Q: What does r2SCAN on r2SCAN+rVV10 geometries give for the reaction Hf-O + H2 → Hf-H + H-O of one molecule with one Hf-O bond in Hf2Si2O5N2 (amorphous) (at one 2.11 Å bond picked for a low product, with the attacked Hf bonded to 4 O and 2 N, and the leaving O to 3 Hf at angles of 91° and 122° to the bond) (remark: not checked against measurements; a learned potential made the glass; the search is unsure in glasses with a metal)?
A: The relative energy ΔE of the reactant complex (free gas + empty glass = 0) is 0.95 eV.

Task: estimate the r2SCAN+rVV10 result for the band of the bend of OH bonded to Si (mixed with the bend of CH bonded to two C and Hf; one mode per cell) at the reacting site after the step O-Hf(C5H5)2Cl* + H2O → O-Hf(C5H5)2(OH)* + HCl (earlier: HfCp2Cl2 binds at O-H and loses Cl as HCl) on OH-terminated α-cristobalite SiO2(101) with 4.9 single Si-OH groups per nm² (in-plane cell area of 1.6 nm²) (remark: not checked against measurements; the product may have lower forms).
Answer: out-of-plane IR intensity per cell 43 km/mol

Q: What does r2SCAN with semicore states give for a Zn atom (bonded to 5 O at 2.00 to 2.13 Å) in amorphous multicomponent oxide with In, Ga and Zn cations in a mole ratio of 4:1:1 (pristine, quenched model 7) (remark: such values missed their lab check; a learned potential made the glass)?
A: The C_Q (e²qQ/h) of ⁶⁷Zn is -11.8 MHz.

Task: estimate the PBEsol ΔSCF on r2SCAN+rVV10 geometries result for a surface Y atom (bonded to 6 O, and to Cl of the adsorbate; 1.5 Å below the adsorbate-free surface's top heavy atom; one of 4 alike) beside reacted HfCl4 (split into Cl3Hf (on O and Y) and Cl (on Y)) on surface-hydroxylated bixbyite-structured Y2O3(111) bearing 3.1 bridge-bonded OH per nm² (0.52 nm⁻² coverage) (remark: its lab check passed, but had no case like this; its calibration, in a metal, may not carry over; other products may be lower; less sure for a transition metal in a compound).
Answer: Y 3d5/2 binding energy (referenced to the vacuum level of the adsorbate-free surface, calibrated to one measured line) 160.25 eV

Q: What does LAK on r2SCAN geometries give for an O atom (bonded to 2 In and 1 Zn; 2.85 Å from the defect) at an O vacancy holding one H (charge -1; as H on metal; the missing O was bonded to 3 In and 1 Zn; nearest metals In at 1.8 Å, In at 2.2 Å, Zn at 2.2 Å, In at 2.3 Å and Zn at 3.7 Å) in amorphous In-Ga-Zn oxide (In:Ga:Zn = 2:1:2) (remark: such values missed their lab check; a learned potential made the glass; it may ionize in a larger cell; metals trap two of the electrons, and in HSE06 such forms are almost never as stable as charge +1)?
A: The ¹⁷O QCC (C_Q) is 5.46 MHz.

Task: estimate the r2SCAN on HSE06 geometries result for the Mn_Si defect in disilicon dinitride oxide (Si2N2O) in Cmc21, #36 (charge +1, spin 1, about C1 symmetry, nucleus: N with 1 Mn at 1.76 Å and 2 Si at 1.76 Å, 1.76 Å from the atom with the most spin, the lower in isotropic coupling's size of 2 such) (remark: the sign means little, as η is near 1).
Answer: ¹⁴N nuclear quadrupole coupling constant 1.52 MHz

Task: estimate the rev-vdW-DF2//r2SCAN+rVV10 result for the etch step (*Ge)GeF3 + HCl(g) → *GeH + GeClF3(g) (HCl breaking the last Ge-Ge back bond; once the site has reacted with 2 F2) on Ge(100)-(2×1):F with one F per dimer atom (simulation cell of 1.28 nm²) (remark: not checked against measurements; a better way to the gas may need less; may include the relief of strain in an etched pit; other bonds change too).
Answer: desorption energy E_des of the volatile product 0.51 eV

Task: estimate the LAK on r2SCAN geometries result for GaAs (F-43m) with Sb on 1.56% of the As sites (3.4×10²⁰ cm⁻³) (periodic array of neutral dopants, at the undoped r2SCAN lattice, no spin-orbit coupling) (remark: not checked against measurements).
Answer: cell volume times rms matrix element of the dopant potential between conduction states separated by 0.96 Å⁻¹ and lying 0.43 eV from the band edge 44 eV Å³

Task: estimate the rev-vdW-DF2//r2SCAN+rVV10 result for the reaction Ni(PF3)4* → Ni(PF3)4(g) at the added Ni atom (originally bonded to 3 Ni) on Ni(111) with an adatom (surface area of 1.30 nm² per cell) (remark: not checked against measurements; a state may be metastable).
Answer: E_des of the etch product 0.45 eV

Q: What does optB88-vdW//rev-vdW-DF2 give for the surface dissociation step SiCl3CH2CHCH2* + * → SiCl2CH2CHCH2* + Cl* on Co/Si-terminated CoSi2(110) (remark: not checked against measurements)?
A: The reaction energy for separately adsorbed reactants and products is -0.90 eV.

Q: What does r2SCAN+rVV10 give for the band of the symmetric C-H stretch of CH3 bonded to three Ru (one mode per cell) at the reacting site after the step SiMe3* → SiMe2* + Me* (earlier: SiMe3(NMe2) dissociates at its bond to NMe2) on clean Ru(0001) surface (in-plane cell area of 1.0 nm²) (remark: not checked against measurements; the product may have lower forms)?
A: The out-of-plane IR intensity per cell is 0.0 km/mol.

Task: estimate the r2SCAN+rVV10 result for the reaction Sn-O + H2 → Sn-H + H-O of one molecule with one Sn-O bond in amorphous SnO2 (at one 2.05 Å bond picked for a low transition state, with the attacked Sn bonded to 5 O, and the leaving O to 3 Sn at angles of 102° and 131° to the bond) (remark: this method missed its lab check on reaction energies; a learned potential made the glass; other bonds change too; the search is unsure in glasses with a metal; reducing the cations instead may be far more favourable; the attacked bond doesn't fully break).
Answer: ΔE_rxn (vs. free molecule + empty glass, negative = favourable) -0.57 eV

Task: estimate the HISS result for the Re_Mg defect in magnesium oxide (MgO) (μ_tot(q = +1) = 2 μB, μ_tot(q = 0) = 1 μB) (remark: the carrier changes its orbital on the way; from an extrapolated curve; such barriers missed their lab check, and real ones can be far lower).
Answer: E_b,n (classical, CC diagram, q = +1 before capture) 0.29 eV

Task: estimate the binary-encounter-Bethe (BEB) theory on Hartree-Fock orbitals with an ωB97M-V threshold result for gaseous InCl3(CO) (name: carbonyltrichloroindium) (remark: not checked against measurements).
Answer: total electron ionization cross section at 12 eV 0.0840 Å²

Q: What does HSE06 ΔSCF on r2SCAN+rVV10 geometries give for a C atom (bonded to H, 2 C and Mg; one of 3 alike) of intact adsorbed MgCp2 on clean (-111)-oriented monoclinic ZrO2 surface (0.75 nm⁻² coverage) (remark: not checked against measurements; partly dissociated, with a bond stretched by over 18%)?
A: The C 1s core-level shift with respect to C bound to H, 2 C and Mg in gas-phase magnesocene is -0.80 eV.

Task: estimate the HSE06 ΔSCF on r2SCAN+rVV10 geometries result for an Al atom (in AlCl; bonded to Cl, and to 3 O of the surface) of the adsorbed product of the step O-H* + O-AlCl2* → (O)2AlCl* + HCl (earlier: AlCl3 monomer binds at O-H and loses Cl as HCl) on a-InGaZnO4 (6.9 OH/nm²) (0.86 nm⁻² coverage) (remark: not checked against measurements; one small patch, and a learned potential made the glass; the surface is metastable, as it has a lower form; the product may have lower forms).
Answer: ΔE_B(Al 2p3/2) relative to Al bound to 3 Cl in AlCl3(g) -4.30 eV